## pair of neutral Ta and Hg atoms in vacuum, lowest-lying state found, taken as positive with the positive pole at Hg
scalar-relativistic r2SCAN results
dipole moment (2.8 Å apart): 0.79 D